Formula, Symmetry, Case, Method, IP [eV]
RbScS2, R-3m, "(11-20) facet, 9.5 Å thick film", DFT-r2SCAN, 4.39